Computed values

Task: estimate the r2SCAN result for an O atom (bonded to 1 In, 1 Ga and 1 Zn; 3.98 Å from the defect) at interstitial H (charge +1; as a hydroxyl; nearest metals In at 2.7 Å, In at 2.7 Å, Ga at 2.9 Å, In at 3.6 Å and Ga at 4.0 Å) in amorphous InGaZnO4 of low density (5.53 g/cm³) (remark: not checked against measurements; a learned potential made the glass; without the cell's charged background, about 0.2 eV higher per unit of positive charge; with the core hole its sign may differ).
Answer: initial-state O 1s core-level binding energy shift relative to the O average in the defect-free film -0.40 eV and initial-state O 1s core-level binding energy shift relative to the same atom in the defect-free structure -0.07 eV